F-covered Ge(111), reaction H(g) + F* → HF(g) (abstraction by a radical) at a surface Ge atom, 1.25 nm² cell | r2SCAN+rVV10 | transition-state interatomic distance of the H–F bond made in the reaction: 1.44 Å | d(Ge–F) at the TS (bond cleaved): 1.84 Å | lower bound on the magnitude of the imaginary frequency at the transition state: 1042 cm⁻¹
otherwise H-covered (11-20) surface of 4H-SiC, reaction H(g) + F* → HF(g) (abstraction by a radical) at a surface Si atom, H adsorbed on a neighbouring C atom, 1.07 nm² slab cell | r2SCAN+rVV10 | transition-state interatomic distance of the H–F bond made in the reaction: 1.10 Å | d(Si–F) at the TS (bond cleaved): 2.03 Å | lower bound on the magnitude of the imaginary frequency at the transition state: 773 cm⁻¹